Within optB86b-vdW on r2SCAN geometries, vacancy-mediated migration of Fe in Al1 Os1 (Pm-3m) (on Os's site, paired with a vacancy of Os, rich limits set by the pure elements or spontaneous vacancies, ignoring other compounds) (remark: the same calculation in r2SCAN missed its lab check; an upper bound; diffusion in real samples may be far faster) is found to have an activation energy of diffusion with equilibrium vacancies (Os-rich) of 3.96 eV and an activation energy of diffusion with equilibrium vacancies (Al-rich) of 3.22 eV.
Within r2SCAN molecular dynamics, the recoil ejection of H from the surface of initially bare β-Si3N4(10-10), then modified (added HF: 0.8 per nm²) (kick along the outward normal to the H atom, which has 1 H-N bond to the surface and lies 1.33 Å below the highest atom, 1.32 nm² cell at 0 K, one trajectory after a recoil of 4.832 eV) is found to have a magnetic moment within the H's atomic spheres (at 1.9 fs) of 0.00 μB, a magnetic moment within the H's atomic spheres (at 4.7 fs) of 0.00 μB, a magnetic moment within the H's atomic spheres (at 12.92 fs) of 0.36 μB and a magnetic moment within the H's atomic spheres (at 22.79 fs) of 0.38 μB.
Within DFT-HSE06, a pair made of a Ge-on-Al substitution and a vacancy on the N sublattice in wurtzite aluminum nitride (P63mc) (charge -3, spin 1/2, about Cs symmetry, nucleus: N with 3 Al at 1.79 to 1.81 Å, 2.72 Å from the atom with the most spin, mean of 2 alike) is found to have an isotropic ¹⁴N hyperfine coupling a of 23.3 MHz, an axial ¹⁴N hyperfine coupling b (A∥ = a + 2b) of 4.60 MHz, a quadrupole coupling eQVzz/h of ¹⁴N of 0.29 MHz, a field-gradient asymmetry η of 0.37, a net spin on the atom (in its Voronoi cell) of 0.094 electrons and a net s spin on the atom (in its PAW sphere) of 0.009 electrons.
A Ga atom (bonded to 5 O at 1.85 to 2.03 Å) in amorphous In-Ga-Zn oxide (In:Ga:Zn = 2:3:1) (defect-free, quenched sample 3) was studied in LAK on r2SCAN geometries (remark: such values missed their lab check; a learned potential made the glass), where its quadrupole coupling C_Q of ⁷¹Ga equals 19.8 MHz.
Within RPBE on r2SCAN geometries, Cr migration by the vacancy mechanism in ScAl (Pm-3m) (on Al's site, paired with a vacancy of Al, rich limits set by the pure elements or spontaneous vacancies, ignoring other compounds) (remark: the same calculation in r2SCAN missed its lab check; the whole cell distorts, so it may depend on the cell's size; an upper bound; diffusion in real samples may be far faster) is found to have an activation energy of diffusion with equilibrium vacancies (Sc-rich) of 2.88 eV and an activation energy of diffusion with equilibrium vacancies (Al-rich) of 3.75 eV.
Within DFT-r2SCAN, substitutional F at the O site in a-InGaZnO with In:Ga:Zn = 1:1:2 (charge +1, as a fluoride ion, with F bonded to Zn at 2.10 Å, In at 2.19 Å, In at 2.25 Å) (remark: a learned potential made the glass) is found to have a highest harmonic wavenumber of the defect's atoms, with the host held of 329 cm-1 and a Bader charge of that F of -0.79 e.
Within BEEF-vdW on rev-vdW-DF2 geometries, an ordered monolayer of the carboxylic acid C8H8O2 (R-COOH → RCOO* + H*, R = benzyl, H* on a surface anion) on uncovered (10-10) surface of hexagonal wurtzite-type ZnO (3.98 molecules per nm², 2 per cell) (remark: not checked against measurements) is found to have a reaction energy per molecule (from the uncoated surface and the gas, negative if favourable) of -2.17 eV.
Within HSE06 on r2SCAN geometries (VASP), N on P's site at the coherent twin boundary on (111) in boron phosphide (F-43m) (a rotation twin, charge 0, relative to its site in the bulk) (remark: not checked against measurements) is found to have a site energy (1.0 Å from the fault's middle towards the cation face, in hexagonal stacking) of 0.092 eV, a site energy (1.6 Å from the fault's middle towards the anion face, in cubic stacking) of 0.015 eV and a site energy (4.3 Å from the fault's middle towards the anion face, in cubic stacking) of 0.002 eV.
Within r2SCAN+rVV10, a BaTiO3-based perovskite alloy with 1 Zn on the Ti sublattice and 2 La on the Ba sublattice per 8 formula units (lowest arrangement found, stress-free, space group Cm) (remark: not checked against measurements) is found to have a share of O in the valence band edge of 0.77, a share of Zn in the valence band edge of 0.17, a share of Ti in the valence band edge of 0.05, a share of Ti in the conduction band edge of 0.91 and a share of O in the conduction band edge of 0.07.
Within r2SCAN+rVV10//rev-vdW-DF2, MoO2I2(a) → MoO2I(a) + I(a) on the Mo(321) surface with a preadsorbed silicon density of 5.4 atoms/nm² (1.11 nm² cell) (remark: the same calculation in rev-vdW-DF2 missed its lab check on clean surfaces' barriers) is found to have an energy of the transition state relative to the gas-phase reactant of -4.66 eV and an energy of the transition state less that on the clean surface, both relative to the gas of 2.98 eV.
the reaction Al(iPr-amd)(C2H5)* → Al(C2H5)* + iPr-amd* on Al/Cu-terminated η2-CuAl(001) (axes b < c < a) (iPr-amd: N,N'-diisopropylacetamidinate) was studied in r2SCAN+rVV10//rev-vdW-DF2 (remark: this method puts whole depositions too far uphill), where its reaction energy (each species adsorbed separately) equals 0.59 eV.
phosphorus diffusion along the Σ=5 (001) twist boundary of face-centred cubic Ir was studied in RPBE (remark: the same calculation in r2SCAN missed its lab check), where its energy of the substitutional P above the most stable state of P there equals 0.00 eV, its energy of the pair of substitutional P and a vacancy on Ir sites above the most stable state of P there equals 0.58 eV and its energy of the P interstitial or interstitialcy above the most stable state of P there equals 0.28 eV.
Within ωB97M-V//r2SCAN+rVV10, aniline adsorbed on fluorinated α-Al2O3(1-102), with 8.2 terminal F and 8.2 bridging F per nm² (coverage 0.82 per nm², intact) (remark: not checked against measurements; the surface is metastable, as it has a lower form; a bond of the surface opens) is found to have an adsorption energy (negative if bound) of -2.54 eV.
Within DFT-r2SCAN, As on In's site at the P core of the 30° Shockley partial in indium(III) phosphide (F-43m) (Burgers vector 1/6⟨112⟩, line along ⟨110⟩, glide plane (111), core structure: glide set, with its core atoms paired along the line, one defect per 16.7 Å of line) (remark: this method missed its lab check in Si) is found to have a binding energy to the dislocation (positive if they attract, Fermi level 0.49 eV above the valence band) of 0.72 eV and a binding energy to the dislocation (positive if they attract, Fermi level 0.99 eV above the valence band) of 0.87 eV.
Within r2SCAN + T-matrix, interstitial Co in diamond cubic Si (Fd-3m) (charge +1, 2 unpaired electrons) (remark: not checked against measurements; leaves out scattering by the defect's spin or reorientation) is found to have a lowest resonant phonon-scattering frequency (sharp or broad, from the scattering phase shifts) of 4.1 THz.
Within DFT-r2SCAN, rock-salt AlN doped with 16.7 at.% Y (cation basis) (stress-free, one quasi-random Al40Y8N48 cell) (remark: the same calculation in r2SCAN+rVV10 missed its lab check) is found to have an energy relative to the wurtzite phase of 367.7 meV per formula unit.